crystal  symmetry  system  theory  remark  result
β-gallium oxide  -  substitutional silicon on the oxygen site (Si_O), threefold-coordinated O site with two tetrahedral Ga neighbors, neutral charge state, Si relaxed off-center, defect concentration 1×10²⁰ cm⁻³  r²SCAN + T-matrix and Boltzmann transport  this method missed its lab check; the longest shear waves are probably too slow  mean phonon-defect scattering rate τ⁻¹ at 1 THz from the force-constant perturbation V_K alone 0.45 ns⁻¹
monoclinic ZrO2  P21/c  Sn on Zr's site, neutral, 1e20 defects/cm³  HSE06 (partly with r²SCAN force constants) + T-matrix and Boltzmann transport  the same calculation in r2SCAN missed its lab check; the host's anharmonic force constants fit less well than usual  mean phonon-defect scattering rate τ⁻¹ at 1.5 THz from the force-constant perturbation V_K alone 2.2 ns⁻¹; mean phonon-defect scattering rate τ⁻¹ at 2 THz from the force-constant perturbation V_K alone 9.4 ns⁻¹; mean phonon-defect scattering rate τ⁻¹ at 3 THz from the force-constant perturbation V_K alone 64 ns⁻¹; mean phonon-defect scattering rate τ⁻¹ at 6 THz from the force-constant perturbation V_K alone 25 ns⁻¹
α-Al2O3  -  Bi on Al's site, charge +2, no free-carrier scattering, 1e20 defects/cm³  HSE06 (partly with r²SCAN force constants) + T-matrix and Boltzmann transport  the same calculation in r2SCAN missed its lab check on dopants that give free carriers; the defect's scattering is probably a little low  mean phonon-defect scattering rate τ⁻¹ at 2 THz from the force-constant perturbation V_K alone 0.45 ns⁻¹; mean phonon-defect scattering rate τ⁻¹ at 3 THz from the force-constant perturbation V_K alone 2.4 ns⁻¹; mean phonon-defect scattering rate τ⁻¹ at 4 THz from the force-constant perturbation V_K alone 8.5 ns⁻¹; mean phonon-defect scattering rate τ⁻¹ at 6 THz from the force-constant perturbation V_K alone 65 ns⁻¹; mean phonon-defect scattering rate τ⁻¹ at 8 THz from the force-constant perturbation V_K alone 130 ns⁻¹; mean phonon-defect scattering rate τ⁻¹ at 12 THz from the force-constant perturbation V_K alone 170 ns⁻¹
indium gallium zinc oxide  No. 160  substitutional vanadium on the indium site, modeled as ordered, spin-1/2 defects of charge +1 at 1 × 10²⁶ m⁻³, scattering by free carriers omitted  r²SCAN + T-matrix and Boltzmann transport  this method missed its lab check on dopants that give free carriers; the defect's scattering is probably a little low; leaves out scattering by the defect's spin or reorientation; the change in the bonds probably reaches beyond the atoms calculated; the real, disordered material conducts heat much less well  mean phonon-defect scattering rate τ⁻¹ at 0.5 THz from the force-constant perturbation V_K alone 0.019 ns⁻¹; mean phonon-defect scattering rate τ⁻¹ at 1 THz from the force-constant perturbation V_K alone 0.30 ns⁻¹; mean phonon-defect scattering rate τ⁻¹ at 1.5 THz from the force-constant perturbation V_K alone 1.9 ns⁻¹; mean phonon-defect scattering rate τ⁻¹ at 2 THz from the force-constant perturbation V_K alone 13 ns⁻¹; mean phonon-defect scattering rate τ⁻¹ at 3 THz from the force-constant perturbation V_K alone 44 ns⁻¹; mean phonon-defect scattering rate τ⁻¹ at 4 THz from the force-constant perturbation V_K alone 58 ns⁻¹
3C-silicon carbide  -  cobalt interstitial defect (Co_i), defect conc. 1E20/cm3, q = +1, 2 unpaired e⁻, excl. free-carrier scattering  HSE06 (partly with r²SCAN force constants) + T-matrix and Boltzmann transport  the same calculation in r2SCAN missed its lab check on dopants that give free carriers; the defect's scattering is probably a little low; leaves out scattering by the defect's spin or reorientation; from a small supercell, whose images affect the defect strongly  mean phonon-defect scattering rate τ⁻¹ at 2 THz from the force-constant perturbation V_K alone 0.13 ns⁻¹; mean phonon-defect scattering rate τ⁻¹ at 3 THz from the force-constant perturbation V_K alone 0.75 ns⁻¹; mean phonon-defect scattering rate τ⁻¹ at 4 THz from the force-constant perturbation V_K alone 3.0 ns⁻¹; mean phonon-defect scattering rate τ⁻¹ at 6 THz from the force-constant perturbation V_K alone 31 ns⁻¹; mean phonon-defect scattering rate τ⁻¹ at 8 THz from the force-constant perturbation V_K alone 100 ns⁻¹; mean phonon-defect scattering rate τ⁻¹ at 12 THz from the force-constant perturbation V_K alone 99 ns⁻¹